First-principles data

Ca3CoAl4O10 in Pca21 | r2SCAN+U | occupation n_3d per Co atom 7.2 | normalized first moment of the occupied Co 3d projected density of states about the VBM -2.53 eV | occupation n_3p per Al atom 0.7 | normalized first moment of the occupied Al 3p projected density of states about the VBM -4.27 eV | occupation n_2p per O atom 5.3 | normalized first moment of the occupied O 2p projected density of states about the VBM -3.20 eV
PtAuGe3 in C2/m | r2SCAN | occupation n_4p per Ge atom 2.6 | normalized first moment of the occupied Ge 4p projected density of states about EF -3.52 eV
holmium ruthenium silicide (Ho3Ru4Si12) in Cmce | r2SCAN | occupation n_5d per Ho atom 2.2 | normalized first moment of the occupied Ho 5d projected density of states about EF -3.78 eV | occupation n_4d per Ru atom 7.6 | normalized first moment of the occupied Ru 4d projected density of states about EF -3.33 eV | occupation n_3p per Si atom 2.7 | normalized first moment of the occupied Si 3p projected density of states about EF -4.64 eV
titanium rhodium silicide (TiRhSi) in Pnma | r2SCAN | occupation n_3d per Ti atom 2.9 | normalized first moment of the occupied Ti 3d projected density of states about EF -1.90 eV | occupation n_4d per Rh atom 8.3 | normalized first moment of the occupied Rh 4d projected density of states about EF -3.45 eV | occupation n_3p per Si atom 3.0 | normalized first moment of the occupied Si 3p projected density of states about EF -3.77 eV
rubidium cadmium aluminum fluoride (RbCdAlF6) in Imma | r2SCAN | occupation n_4p per Rb atom 6.0 | normalized first moment of the occupied Rb 4p projected density of states about the VBM -7.16 eV | occupation n_4d per Cd atom 10 | normalized first moment of the occupied Cd 4d projected density of states about the VBM -4.80 eV | occupation n_3p per Al atom 0.5 | normalized first moment of the occupied Al 3p projected density of states about the VBM -3.81 eV
FePt8Ga2 in C2/m | r2SCAN | occupation n_3d per Fe atom 6.4 | normalized first moment of the occupied Fe 3d projected density of states about EF -3.90 eV | occupation n_5d per Pt atom 9.0 | normalized first moment of the occupied Pt 5d projected density of states about EF -3.46 eV | occupation n_4s per Ga atom 1.1 | normalized first moment of the occupied Ga 4s projected density of states about EF -7.84 eV
La-Zn-Al compound LaZn2Al2 in P4/nmm | r2SCAN | occupation n_3p per Al atom 2.7 | normalized first moment of the occupied Al 3p projected density of states about EF -2.67 eV
nickel zinc germanide (Ni7Zn6Ge2) in Fd-3m | r2SCAN | occupation n_3d per Ni atom 9.0 | normalized first moment of the occupied Ni 3d projected density of states about EF -2.00 eV | occupation n_3d per Zn atom 10 | normalized first moment of the occupied Zn 3d projected density of states about EF -7.57 eV | occupation n_4s per Ge atom 1.6 | normalized first moment of the occupied Ge 4s projected density of states about EF -9.51 eV
rubidium uranium plutonium telluride (Rb2U2PuTe6) in C2/m | r2SCAN+rVV10 | occupation n_5f per Pu atom 5.3 | normalized first moment of the occupied Pu 5f projected density of states about the VBM -1.13 eV | occupation n_5s per Te atom 1.7 | normalized first moment of the occupied Te 5s projected density of states about the VBM -10.65 eV | occupation n_5p per Te atom 4.5 | normalized first moment of the occupied Te 5p projected density of states about the VBM -2.28 eV
lanthanum phosphide (LaP) in P63/mmc | r2SCAN+rVV10 | occupation n_5d per La atom 1.9 | occupation n_4f per La atom 0.2 | normalized first moment of the occupied La 4f projected density of states about EF -1.49 eV | occupation n_3p per P atom 3.9 | normalized first moment of the occupied P 3p projected density of states about EF -1.92 eV
barium gallium aluminum germanide (Ba3GaAlGe2) in Imm2 | r2SCAN | occupation n_3p per Al atom 2.5 | normalized first moment of the occupied Al 3p projected density of states about EF -2.71 eV | occupation n_4s per Ge atom 1.5 | normalized first moment of the occupied Ge 4s projected density of states about EF -8.06 eV | occupation n_4p per Ge atom 3.7 | normalized first moment of the occupied Ge 4p projected density of states about EF -1.79 eV
yttrium nickel germanide (Y2NiGe6) in Amm2 | r2SCAN | occupation n_4p per Ge atom 2.7 | normalized first moment of the occupied Ge 4p projected density of states about EF -3.37 eV